- Rb2TlGaBr4 in P2/m: r2SCAN+rVV10 dNN(Ga–Br) 3.20 Å, dNN(Tl–Br) 3.29 Å, dNN(Rb–Br) 3.35 Å
- NaInTaCl6 in P-31c: r2SCAN+rVV10 dNN(Ta–Cl) 2.42 Å, dNN(Na–Cl) 2.76 Å, dNN(In–Cl) 3.09 Å
- Nb6RhSb in Pm-3: r2SCAN Nb–Nb nearest-neighbor distance 2.55 Å, dNN(Nb–Rh) 2.90 Å, dNN(Nb–Sb) 2.93 Å
- Ti4Pt2O in Fd-3m: r2SCAN dNN(Ti–O) 2.17 Å, dNN(Ti–Pt) 2.59 Å
- FeCo4Pt5 in Pmmm: r2SCAN Co–Co nearest-neighbor distance 2.63 Å, dNN(Co–Pt) 2.65 Å, dNN(Fe–Pt) 2.67 Å
- Ba2LaCr2TaO8 in P4/mmm: r2SCAN+U dNN(Ta–O) 1.96 Å, dNN(Cr–O) 2.01 Å, dNN(La–O) 2.57 Å, dNN(Ba–O) 2.86 Å
- Rb8Sb2Po in Immm: r2SCAN+rVV10 Rb–Rb nearest-neighbor distance 3.70 Å, dNN(Rb–Sb) 3.71 Å, dNN(Rb–Po) 3.72 Å
- Zr2Mo3Co in R-3m: r2SCAN Mo–Mo nearest-neighbor distance 2.60 Å, dNN(Mo–Co) 2.67 Å, dNN(Zr–Co) 3.05 Å
- CaPtAuAl2 in I4mm: r2SCAN dNN(Pt–Al) 2.48 Å, dNN(Au–Al) 2.60 Å, dNN(Ca–Au) 3.22 Å
- C32H32ClN4O4Ru2 in I-4: r2SCAN+rVV10 dNN(N–H) 1.01 Å, dNN(H–C) 1.08 Å, dNN(C–O) 1.28 Å, C–C nearest-neighbor distance 1.39 Å, dNN(N–Ru) 2.04 Å, dNN(Ru–Cl) 2.54 Å
- Sc4BS3 in Cmmm: r2SCAN dNN(Sc–B) 2.39 Å, dNN(Sc–S) 2.59 Å
- K2NpBr2Cl4 in I4/mmm: r2SCAN+U dNN(Np–Cl) 2.59 Å, dNN(Np–Br) 2.78 Å, dNN(K–Br) 3.66 Å
- SrMg2Pd2Sn2 in R-3m: r2SCAN dNN(Mg–Pd) 2.73 Å, dNN(Pd–Sn) 2.74 Å, dNN(Sr–Sn) 3.42 Å
- ScWFe in Imma: r2SCAN dNN(W–Fe) 2.59 Å, dNN(Sc–Fe) 3.01 Å
- Mn3ZnC in Pm-3m: r2SCAN dNN(Mn–C) 1.99 Å, dNN(Mn–Zn) 2.81 Å
- Ac2CuGaO6 in P4/mmm: r2SCAN dNN(Cu–O) 1.95 Å, dNN(Ga–O) 1.97 Å, dNN(Ac–O) 2.75 Å
- Ba4PtAu2 in C2/m: r2SCAN dNN(Ba–Pt) 3.15 Å, dNN(Ba–Au) 3.27 Å
- TiPdSb in F-43m: r2SCAN dNN(Pd–Sb) 2.70 Å, dNN(Ti–Pd) 2.70 Å
- Ni3GeTe2 in P63/mmc: r2SCAN+rVV10 dNN(Ni–Ge) 2.25 Å, dNN(Ni–Te) 2.57 Å
- Ni3Si4 in C2/m: r2SCAN dNN(Ni–Si) 2.28 Å
- Ag(NH3)CN in Pbcm: r2SCAN+rVV10 dNN(N–H) 1.02 Å, dNN(C–N) 1.16 Å, dNN(Ag–C) 2.02 Å
- La7GaCl12 in R-3: r2SCAN+rVV10 dNN(La–Cl) 2.88 Å, dNN(La–Ga) 2.98 Å
- Ag2CuInSe4 in I-42m: r2SCAN dNN(Cu–Se) 2.41 Å, dNN(In–Se) 2.62 Å, dNN(Ag–Se) 2.66 Å
- Cu2MgTe3 in P21/m: r2SCAN+rVV10 Cu–Cu nearest-neighbor distance 2.57 Å, dNN(Cu–Te) 2.62 Å, dNN(Mg–Te) 2.78 Å